Within r2SCAN meta-GGA, KCuSe (space group P63/mmc) (remark: the crystal is unstable) is found to have an energy cost of selenium loss to the elemental solid of 0.88 eV per Se atom.